1. low-density non-crystalline InGaZnO₄ (mass density 5.24 g/cm³), O atom (neighbours Ga at 1.83 Å (which has 4 O), Ga at 1.83 Å (4 O), In at 2.20 Å (6 O)), defect-free, quenched sample 3, 1 eV broadening, energy scale calibrated to ZnO's measured peak: r2SCAN with a full core hole (remark: such values missed their lab check; a learned potential made the glass) O K-edge XANES onset energy at σ = 0.25 Mb 532.62 eV, intensity-weighted mean energy of the O K-edge absorption (528–548 eV) 538.56 eV, energy position of peak 1 of 3 in the O K-edge X-ray absorption near-edge structure 534.5 eV, photon energy of O K-edge absorption peak 2 of 3 537.3 eV, O K-edge absorption peak energy (3rd of 3 peaks) 541.7 eV
2. amorphous In-Ga-Zn oxide (In:Ga:Zn = 4:1:1), O atom (neighbours Zn at 1.92 Å (which has 5 O), In at 2.00 Å (5 O), In at 2.06 Å (6 O)), defect-free, quenched sample 2, 1 eV broadening, energy scale calibrated to ZnO's measured peak: LAK with a full core hole on r2SCAN geometries (remark: such values missed their lab check; a learned potential made the glass) O K-edge XANES onset energy at σ = 0.25 Mb 531.48 eV, intensity-weighted mean energy of the O K-edge absorption (528–548 eV) 538.75 eV, energy position of peak 1 of 2 in the O K-edge X-ray absorption near-edge structure 535.6 eV, photon energy of O K-edge absorption peak 2 of 2 544.2 eV
3. amorphous phase of In-Ga-Zn-O with 10:1:1 cation stoichiometry, O atom (neighbours In at 2.03 Å (which has 4 O), In at 2.15 Å (5 O), In at 2.36 Å (6 O); 1.37 Å from the defect) at an O vacancy (charge +2; the missing O was bonded to 3 In; nearest metals In at 2.1 Å, In at 2.3 Å, In at 2.5 Å, In at 2.9 Å and In at 3.4 Å), 1 eV broadening, energy scale calibrated to ZnO's measured peak: LAK with a full core hole on r2SCAN geometries (remark: such values missed their lab check; a learned potential made the glass) O K-edge XANES onset energy at σ = 0.25 Mb 530.56 eV, intensity-weighted mean energy of the O K-edge absorption (528–548 eV) 538.06 eV, energy position of peak 1 of 3 in the O K-edge X-ray absorption near-edge structure 532.6 eV, photon energy of O K-edge absorption peak 2 of 3 536.3 eV, O K-edge absorption peak energy (3rd of 3 peaks) 546.4 eV
4. amorphous In-Ga-Zn oxide (In:Ga:Zn = 1:3:6), O atom (neighbours Zn at 1.94 Å (which has 4 O), Zn at 1.95 Å (5 O), Zn at 1.97 Å (4 O), In at 2.08 Å (6 O)), defect-free, quenched sample 2, 1 eV broadening, energy scale calibrated to ZnO's measured peak: r2SCAN with a full core hole (remark: such values missed their lab check; a learned potential made the glass) O K-edge XANES onset energy at σ = 0.25 Mb 532.39 eV, intensity-weighted mean energy of the O K-edge absorption (528–548 eV) 538.70 eV, energy position of peak 1 of 2 in the O K-edge X-ray absorption near-edge structure 535.8 eV, photon energy of O K-edge absorption peak 2 of 2 539.1 eV
5. amorphous phase of In-Ga-Zn-O with 1:1:4 cation stoichiometry, O atom (neighbours Zn at 1.93 Å (which has 4 O), Zn at 1.95 Å (4 O), Zn at 2.02 Å (4 O), Zn at 2.07 Å (4 O)), defect-free, quenched sample 2, rearranged to a lower form, 1 eV broadening, energy scale calibrated to ZnO's measured peak: LAK with a full core hole on r2SCAN geometries (remark: such values missed their lab check; a learned potential made the glass) O K-edge XANES onset energy at σ = 0.25 Mb 532.19 eV, intensity-weighted mean energy of the O K-edge absorption (528–548 eV) 538.62 eV, energy position of peak 1 of 3 in the O K-edge X-ray absorption near-edge structure 533.8 eV, photon energy of O K-edge absorption peak 2 of 3 536.4 eV, O K-edge absorption peak energy (3rd of 3 peaks) 542.2 eV
6. amorphous phase of In-Ga-Zn-O with 1:3:2 cation stoichiometry, O atom (neighbours Ga at 1.81 Å (which has 3 O), Ga at 1.90 Å (4 O), Zn at 2.09 Å (4 O); 2.7 Å from the defect) at an O vacancy (charge +2; the missing O was bonded to 2 Ga and 1 Zn; nearest metals Ga at 2.3 Å, Zn at 2.7 Å, Ga at 3.2 Å, Ga at 3.4 Å and Zn at 3.5 Å), 1 eV broadening, energy scale calibrated to ZnO's measured peak: LAK with a full core hole on r2SCAN geometries (remark: such values missed their lab check; a learned potential made the glass) O K-edge XANES onset energy at σ = 0.25 Mb 531.23 eV, intensity-weighted mean energy of the O K-edge absorption (528–548 eV) 538.18 eV, energy position of peak 1 of 3 in the O K-edge X-ray absorption near-edge structure 531.6 eV, photon energy of O K-edge absorption peak 2 of 3 535.3 eV, O K-edge absorption peak energy (3rd of 3 peaks) 545.0 eV
7. amorphous InZnO_x (In/Zn = 1/1), O atom (neighbours Zn at 2.05 Å (which has 4 O), In at 2.13 Å (5 O), In at 2.13 Å (5 O), In at 2.14 Å (6 O); 2.67 Å from the defect) at an O vacancy (charge 0; the missing O was bonded to 3 In and 1 Zn; nearest metals Zn at 1.9 Å, In at 2.1 Å, In at 2.2 Å, In at 2.7 Å and Zn at 3.3 Å), 1 eV broadening, energy scale calibrated to ZnO's measured peak: r2SCAN with half a core hole (remark: such values missed their lab check; a learned potential made the glass; the structure isn't a minimum in HSE06; it may ionize in a larger cell) O K-edge XANES onset energy at σ = 0.25 Mb 530.41 eV, intensity-weighted mean energy of the O K-edge absorption (528–548 eV) 538.29 eV, energy position of peak 1 of 4 in the O K-edge X-ray absorption near-edge structure 533.3 eV, photon energy of O K-edge absorption peak 2 of 4 537.8 eV, O K-edge absorption peak energy (3rd of 4 peaks) 544.0 eV, oxygen K-edge absorption peak energy (4th of 4 peaks) 546.8 eV
8. amorphous In-Ga-Zn oxide (In:Ga:Zn = 2:1:2), O atom (neighbours Ga at 1.90 Å (which has 4 O), Zn at 1.99 Å (4 O), In at 2.23 Å (6 O), In at 2.27 Å (5 O)), defect-free, quenched sample 4, rearranged to a lower form, 1 eV broadening, energy scale calibrated to ZnO's measured peak: LAK with a full core hole on r2SCAN geometries (remark: such values missed their lab check; a learned potential made the glass) O K-edge XANES onset energy at σ = 0.25 Mb 532.30 eV, intensity-weighted mean energy of the O K-edge absorption (528–548 eV) 538.35 eV, energy position of peak 1 of 2 in the O K-edge X-ray absorption near-edge structure 534.7 eV, photon energy of O K-edge absorption peak 2 of 2 537.8 eV
9. amorphous InZnO_x (In/Zn = 1/3), O atom (of a hydroxyl; neighbours Zn at 2.04 Å (which has 5 O), Zn at 2.10 Å (4 O), In at 2.32 Å (6 O); H at 0.970 Å; 0.97 Å from the defect) at interstitial H (charge +1; as a hydroxyl; nearest metals Zn at 2.4 Å, Zn at 2.4 Å, Zn at 2.4 Å, In at 2.5 Å and In at 2.7 Å), 1 eV broadening, energy scale calibrated to ZnO's measured peak: LAK with a full core hole on r2SCAN geometries (remark: such values missed their lab check; a learned potential made the glass) O K-edge XANES onset energy at σ = 0.25 Mb 533.50 eV, intensity-weighted mean energy of the O K-edge absorption (528–548 eV) 539.22 eV, O K-edge absorption peak energy (single peak) 536.0 eV
10. amorphous InGaO_x (In/Ga = 1/1), O atom (of a hydroxyl; neighbours In at 2.13 Å (which has 6 O), In at 2.13 Å (5 O); H at 0.982 Å; 0.98 Å from the defect) at interstitial H (charge +1; as a hydroxyl; nearest metals Ga at 2.4 Å, In at 2.7 Å, In at 2.8 Å, Ga at 3.1 Å and Ga at 3.3 Å), 1 eV broadening, energy scale calibrated to ZnO's measured peak: r2SCAN with half a core hole (remark: such values missed their lab check; a learned potential made the glass) O K-edge XANES onset energy at σ = 0.25 Mb 533.31 eV, intensity-weighted mean energy of the O K-edge absorption (528–548 eV) 540.04 eV, energy position of peak 1 of 3 in the O K-edge X-ray absorption near-edge structure 534.9 eV, photon energy of O K-edge absorption peak 2 of 3 537.6 eV, O K-edge absorption peak energy (3rd of 3 peaks) 540.7 eV
11. amorphous In-Ga-Zn oxide (In:Ga:Zn = 1:1:2), O atom (neighbours Ga at 1.88 Å (which has 5 O), Zn at 1.92 Å (4 O), In at 2.10 Å (5 O)), defect-free, quenched sample 1, 1 eV broadening, energy scale calibrated to ZnO's measured peak: r2SCAN with a full core hole (remark: such values missed their lab check; a learned potential made the glass) O K-edge XANES onset energy at σ = 0.25 Mb 531.68 eV, intensity-weighted mean energy of the O K-edge absorption (528–548 eV) 538.95 eV, energy position of peak 1 of 4 in the O K-edge X-ray absorption near-edge structure 533.2 eV, photon energy of O K-edge absorption peak 2 of 4 535.8 eV, O K-edge absorption peak energy (3rd of 4 peaks) 539.8 eV, oxygen K-edge absorption peak energy (4th of 4 peaks) 544.1 eV